(11-21)-oriented Ga5 Mg1 surface (P6/mmm) | r²SCAN+rVV10 | WF 4.30 eV